{"compound": "O interstitial near the amorphous ZrO2/amorphous Al2O3 interface", "system": "host a-Al2O3, depth from interface 2: 5.1 Å, bonded neighbors: 2 O at q = +2, 3 Al at q = -2", "method": "DFT-HSE06", "remark": "one site in one model; a metastable level; the defect moves or rebonds away from this site; its depth differs with its charge; this method missed its lab check; includes rebonding", "vertical charge transition level above the VBM of amorphous ZrO2 (charge +1 → 0) [eV]": 3.25, "structural relaxation energy after vertical charging, q = +1 to q = 0 [eV]": 2.25, "configuration-coordinate difference ΔQ between the +1 and 0 charge states [amu^½ Å]": 14.1}